TASK run on H interstitial near the SiO2/4H-SiC(11-20) interface, depth 6.8 Å in 4H-SiC (interface 1), coordination 1C+1Si for q = +1, 4Si for q = -1 (remark: one site in one model; its depth differs with its charge; the same calculation in HSE06 missed its lab check) finished: defect level (+1/-1) above E_V of 4H-SiC = 1.50 eV